Calculated properties

Task: estimate the r2SCAN on r2SCAN+rVV10 geometries result for a surface Rh atom (bonded to 9 Rh, and to C of the adsorbate; 0.1 Å above the adsorbate-free surface's top heavy atom) beside intact adsorbed pyridine on clean Rh(111) surface (coverage 1.01 per nm²).
Answer: Bader charge of Rh (ground state) 0.03 e and Bader charge of Rh (with the core hole, counting its charge) -0.09 e

Q: What does DFT (r2SCAN) give for an Rh atom dissolved interstitially in amorphous Ta4N5 (relaxed from the largest voids, mean over sites) (remark: a learned potential made the glass)?
A: The Bader charge of Rh (at the easiest hop's saddle) is -0.30 e, the Bader volume of Rh (at the easiest hop's saddle) is 18.5 Å³, the magnetic moment of Rh (at the easiest hop's saddle) is 0.0 μB and the distance from Rh to its nearest atom (at the easiest hop's saddle) is 2.20 Å.

Task: estimate the r2SCAN+rVV10 result for a single Rh adatom on free-standing monolayer h-BN with one B monovacancy under 2% biaxial tensile strain (where it lands).
Answer: Bader charge of Rh 0.89 e, Hirshfeld moment of Rh 0.00 μB, net spin moment 0 μB and shortest Rh-N distance 1.90 Å

Q: What does DFT (r2SCAN) give for Rh substituting for Ta in amorphous Ta50Si20N30 (mean over sites) (remark: a learned potential made the glass)?
A: The Bader charge of Rh is -0.67 e, the Bader volume of Rh is 17.9 Å³, the magnetic moment of Rh is 0.0 μB and the distance from Rh to its nearest atom is 2.09 Å.

Q: What does DFT (r2SCAN) give for Rh substituting for Ta in amorphous TaB2 (mean over sites) (remark: a learned potential made the glass)?
A: The Bader charge of Rh is -0.32 e, the Bader volume of Rh is 14.9 Å³, the magnetic moment of Rh is 0.0 μB and the distance from Rh to its nearest atom is 2.10 Å.

Task: estimate the DFT (r2SCAN) result for a Rh atom occupying an Al lattice site (Rh(Al)) in Al2Cu [No. 140].
Answer: Bader charge of Rh -1.51 e, magnetic moment of Rh 0.0 μB, relaxation volume -4.6 Å³, shortest Rh-Al distance 2.46 Å and shortest Rh-Cu distance 2.71 Å

Task: estimate the DFT (r2SCAN) result for a substitutional Rh atom (Rh(Ag)) in Ag [No. 225] (108-site supercell).
Answer: Bader charge of Rh -0.24 e, shortest Rh-Ag distance 2.87 Å, displacement of Rh off the lattice site 0.00 Å, coordination number of Rh 12, relaxation volume -5.0 Å³ and isotropic value of the elastic dipole tensor -3.2 eV

Q: What does DFT (r2SCAN) give for an extra Rh atom in amorphous Ta50N32O18 (relaxed from the largest voids, mean over sites) (remark: a learned potential made the glass)?
A: The Bader charge of Rh (at the easiest hop's saddle) is -0.63 e, the Bader volume of Rh (at the easiest hop's saddle) is 19.9 Å³, the magnetic moment of Rh (at the easiest hop's saddle) is 0.0 μB and the distance from Rh to its nearest atom (at the easiest hop's saddle) is 2.11 Å.

Task: estimate the DFT (r2SCAN) result for a single Rh atom inserted into an amorphous SiN:H network with 20 at.% H (charge 0, mean over cells) (remark: the glass is a bond-switching model; the guest binds to a flaw of the glass in some cells).
Answer: Bader charge of Rh (at the start of migration) -0.33 e, net spin moment (at the start of migration) 1 μB, distance from Rh to its nearest atom (at the start of migration) 1.78 Å and strain energy of the glass (at the start of migration) 3.09 eV

Q: What does DFT (r2SCAN) give for an Rh atom dissolved interstitially in amorphous Ta36Si14N50 (relaxed from the largest voids, mean over sites) (remark: a learned potential made the glass)?
A: The Bader charge of Rh (at rest) is -0.47 e, the Bader volume of Rh (at rest) is 18.3 Å³, the magnetic moment of Rh (at rest) is 0.0 μB and the distance from Rh to its nearest atom (at rest) is 2.09 Å.

Q: What does r2SCAN+rVV10 give for Rh single atom + 2 V_S2 (adjacent columns) in free-standing 1H-WS2 monolayer (where it lands)?
A: The Bader charge of Rh is -0.15 e, the Hirshfeld moment of Rh is 0.76 μB, the net spin moment is 1 μB and the shortest Rh-W distance is 2.49 Å.

Task: estimate the DFT (r2SCAN) result for an Rh atom dissolved interstitially in amorphous Ti42Si8N50 (relaxed from the largest voids, mean over sites) (remark: a learned potential made the glass).
Answer: Bader charge of Rh (at rest) -0.60 e, Bader volume of Rh (at rest) 20.4 Å³, magnetic moment of Rh (at rest) 0.0 μB and distance from Rh to its nearest atom (at rest) 2.08 Å

Q: What does r2SCAN+rVV10 give for InSe monolayer, free-standing, with one top-side Se point vacancy and one Rh atom (where it lands from above)?
A: The Bader charge of Rh is -0.42 e, the Hirshfeld moment of Rh is 0.78 μB, the net spin moment is 1 μB and the shortest Rh-In distance is 2.58 Å.

Q: What does DFT (r2SCAN) give for Rh substituting for Ni in amorphous Ni50Ta50 (mean over sites) (remark: a learned potential made the glass)?
A: The Bader charge of Rh is -1.20 e, the Bader volume of Rh is 17.3 Å³, the magnetic moment of Rh is 0.0 μB and the distance from Rh to its nearest atom is 2.46 Å.